| Crystal | Symmetry | System | Theory | Remark | Result |
|---|---|---|---|---|---|
| PdIn | Pm-3m | Ti substituting for In, 25% Ti | hybrid DFT (HSE06) | - | density of states within about 0.4 eV of the Fermi level 0.470 states/eV per atom; spin polarisation near the Fermi level 27.37 %; net spin moment of the cell 1.995 μB; largest spin moment on one atom 1.496 μB |
| tetragonal La$_{3}$In$_{4}$Ge (lanthanum indium germanide) | I4/mcm, No. 140 | neutral germanium-site vacancy ($\mathrm{V_{Ge}}$), 32-atom cell | hybrid DFT (HSE06) | - | density of states within about 0.4 eV of the Fermi level 0.493 states/eV per atom |
| trigonal In$_{2}$GaN$_{3}$ (indium gallium nitride) | P$\bar{3}$m1, No. 164 | (10$\bar{1}$0) surface, 11.0 Å film | TASK | - | work function 5.09 eV |
| orthorhombic Sc-Pd-Zn-Ga compound ScPd$_{4}$ZnGa$_{2}$ | Immm, No. 71 | - | MACE-MPA-0 (machine-learned potential) | doubtful: it relaxed to a cell whose proportions differ from the given one's by over 8% | volume 15.5 Å³/atom |
| orthorhombic La$_{2}$Co$_{3}$RuGe$_{4}$ (lanthanum cobalt ruthenium germanide) | C222, No. 21 | aluminum replacing cobalt ($\mathrm{Al_{Co}}$) (site 2 of 3), 1 in 9 | DFT-PBEsol | - | density of states within about 0.4 eV of the Fermi level 0.656 states/eV per atom; spin polarisation near the Fermi level 2.12 %; largest spin moment on one atom 0.582 μB |
| Sn$_{2}$PtS$_{6}$ (tin platinum sulfide) | - | neutral sulfur-site vacancy ($\mathrm{V_{S}}$) (next to 1 Pt and 2 Sn) in a sheet, 27-atom cell | DFT-PBEsol | doubtful | ionization energy 5.53 eV |
| monoclinic Li$_{3}$LuBr$_{6}$ (lithium lutetium bromide) | C2, No. 5 | neutral lutetium-site vacancy ($\mathrm{V_{Lu}}$), 50-atom cell, from the pure elements | hybrid DFT (HSE06) | doubtful: it includes the strain energy of another functional's geometry | defect formation energy 11.18 eV |
| orthorhombic Ti$_{3}$MoCo$_{2}$Si$_{3}$ (titanium molybdenum cobalt silicide) | Amm2, No. 38 | manganese replacing titanium ($\mathrm{Mn_{Ti}}$) (site 2 of 2), 1 in 12 | DFT-PBEsol | doubtful | net spin moment of the cell 1.659 μB |